{"compound": "(110)-oriented NiLuP surface", "space_group": "F-43m, #216", "system": "film thickness 6.1 Å", "method": "PET-OMat-S+D3(BJ) (machine-learned potential)", "surface energy per unit area [J m-2]": 1.85}
{"compound": "β-Sn", "space_group": "I41/amd", "system": "(100) surface, 14.8 Å film", "method": "SevenNet-l3i5 (machine-learned potential)", "surface energy per unit area [J m-2]": 0.29, "experimental value": "Sn (I41/amd): mean surface energy = 0.685 J/m² (solid-vapour, at the melting point)"}
{"compound": "(110)-oriented cubic GaSb surface", "system": "film thickness 6.6 Å", "method": "PBE+D3(BJ)", "remark": "doubtful: it includes the strain energy of another functional's geometry", "surface energy per unit area [J m-2]": 0.68}
{"compound": "(010)-oriented GeSiN2O surface", "space_group": "Cc, #9", "system": "film thickness 11.3 Å", "method": "SevenNet-l3i5 (machine-learned potential)", "surface energy per unit area [J m-2]": 1.83}
{"compound": "(110)-oriented AgSe surface", "space_group": "F-43m, #216", "system": "film thickness 10.5 Å", "method": "revPBE+D3(BJ)", "remark": "doubtful: it includes the strain energy of another functional's geometry", "surface energy per unit area [J m-2]": 0.58}
{"compound": "(010)-oriented CoFe3 surface", "space_group": "Cmmm, #65", "system": "film thickness 6.0 Å", "method": "PET-OMat-S (machine-learned potential)", "surface energy per unit area [J m-2]": 2.44}
{"compound": "(010)-oriented NiCoFe surface", "space_group": "Imm2, #44", "system": "film thickness 5.2 Å", "method": "DFT-LDA", "surface energy per unit area [J m-2]": 3.08}
{"compound": "(010)-oriented AlGaLi2O4 surface", "space_group": "C2/m, #12", "system": "film thickness 7.1 Å", "method": "revPBE+D3(BJ)", "surface energy per unit area [J m-2]": 2.47}